First-principles data

Calculations on the adsorbed product of the step N-H* + ZnEt2 → N-ZnEt* + C2H6 on (0001) surface of β-Si3N4 with NH2 and NH coverages of 6.0 and 6.0 nm⁻² (areal coverage of 0.67 per square nanometer) with r²SCAN on r²SCAN+rVV10 geometries (remark: the product may have lower forms) yield a shift of the vacuum level by the adsorbate (relative to the adsorbate-free surface) of 0.21 eV.
With HSE06-D3//r²SCAN+rVV10, we obtain for NMe3 adsorbed on amorphous SiO2 with 4.1 OH per nm² (coverage 0.69 per nm², reacted: C3H10N (with H from the surface, unbound)) (remark: the same calculation in r2SCAN+rVV10 missed its lab check; one small patch, and a learned potential made the glass; the surface is metastable, as it has a lower form; other products may be lower) a reactive adsorption energy from the gas (negative if exothermic) of -1.23 eV.
With HSE06 on r²SCAN geometries, we obtain for a Ga atom (neighbours O at 1.80, 1.82 and 1.85 Å; nearest metal In at 2.99 Å; 2.03 Å from the defect) at an O vacancy (charge +1; the missing O was bonded to 3 In and 1 Ga; nearest metals In at 1.7 Å, Ga at 2.0 Å, In at 2.5 Å, In at 2.5 Å and Zn at 3.3 Å) in low-density amorphous InGaZnO4 (5.53 g/cm³) (remark: not checked against measurements; a learned potential made the glass; this method's Ga and In couplings were 30 to 70% too small in two measured radicals; the isotropic part lacks core polarization; this form is never the stable one in HSE06) an isotropic ⁶⁹Ga hyperfine coupling of 650 MHz, a principal ⁶⁹Ga hyperfine value (smallest in size) of 604 MHz, a principal ⁶⁹Ga hyperfine value (middle in size) of 607 MHz and a principal ⁶⁹Ga hyperfine value (largest in size) of 739 MHz.
Calculations on CHNH2(a) → NH2(a) + CH(a) on the Si-terminated (111) surface of TiSi2 with the C54 structure with optB88-vdW//rev-vdW-DF2 (remark: not checked against measurements) yield a reaction energy (each species adsorbed separately) of -0.86 eV.
With transition-state theory with Eckart tunneling on ωB97M-V//ωB97X-D3(BJ), we obtain for the gas-phase abstraction Ru(dmbd)(CO)3 + NH2 → Ru(CH3C(CH2)C(CH2)CH2)(CO)3 + NH3 (dmbd: 2,3-dimethylbutadiene) (remark: not checked against measurements) a log10 of the rate constant in cm³ molecule⁻¹ s⁻¹ (100 °C, high-pressure limit) of -16.7, a log10 of the rate constant in cm³ molecule⁻¹ s⁻¹ (200 °C, high-pressure limit) of -16.1, a log10 of the rate constant in cm³ molecule⁻¹ s⁻¹ (300 °C, high-pressure limit) of -15.7 and a log10 of the rate constant in cm³ molecule⁻¹ s⁻¹ (400 °C, high-pressure limit) of -15.3.
With LAK on r²SCAN geometries, we obtain for a Zn atom (bonded to 5 O at 1.95 to 2.27 Å) in amorphous In-Zn oxide (In:Zn = 1:1) (defect-free, quenched sample 3) (remark: such values missed their lab check; a learned potential made the glass; the sign means little, as η is near 1) a quadrupole coupling C_Q of ⁶⁷Zn of 19.6 MHz.
Calculations on interstitial B in amorphous WN (relaxed from the largest voids, site-averaged) with PBEsol on r²SCAN geometries (remark: the same calculation in r2SCAN missed its lab check; a learned potential made the glass; the glass settled further at some sites; single hops understate the barrier to diffusion) yield a barrier of the easiest single hop of 1.35 eV and a solution energy at the easiest hop's saddle (against bulk B) of 1.37 eV.
With RPBE on r²SCAN geometries, we obtain for the Rh vacancy at the top of the slip by 1/6[11-2] on (111) in Rh in Fm-3m (remark: not checked against measurements) a segregation energy (on the site nearest the fault plane, negative if bound) of -0.139 eV.